r2SCAN on r2SCAN+rVV10 geometries predicts that a surface Cu atom (bonded to 8 Cu, and to C of the adsorbate; 0.1 Å above the adsorbate-free surface's top heavy atom) beside intact adsorbed acetylacetone (enol) on clean Cu(100) (coverage = 0.99/nm2) has a Bader effective charge of copper in the ground state of 0.10 e and a q_Bader(Cu) with the core hole (hole charge included) of 0.57 e.
r²SCAN predicts that copper on the niobium site in niobium silicide (NbSi₂) (space group P6₂22, no. 180) has a q_Bader(Cu) of 0.07 e, a Cu magnetic moment of 0 μ_B, a defect relaxation volume of -2.3 Å3, a nearest Cu–Si separation of 2.53 Å and a nearest Cu–Nb separation of 3.08 Å.
r²SCAN predicts that cleavage along a (111) plane doped with Cu at Ir sites in Ir (space group Fm-3m, no. 225) (3.91 Cu atoms/nm² (1 per 4 primitive surface cells), charge-neutral supercell, cleaved between atomic layers 2.22 Å apart, Cu on the relaxed cleavage surface) has a q_Bader(Cu) of 0.36 e, a nearest Cu–Ir separation of 2.72 Å and a vertical position of Cu with respect to the outermost host atom (positive outward) of 0.11 Å.
r2SCAN on r2SCAN+rVV10 geometries predicts that a surface Cu atom (bonded to O, and to O of the adsorbate; 0.6 Å below the adsorbate-free surface's top heavy atom) beside intact adsorbed acetic acid on bare, unpassivated (111) Cu₂O (coverage = 0.81/nm2) (remark: another termination may be more stable; the surface is metastable, as it has a lower form; includes a rearrangement of the slab) has a Bader effective charge of copper in the ground state of 0.59 e and a q_Bader(Cu) with the core hole (hole charge included) of 1.16 e.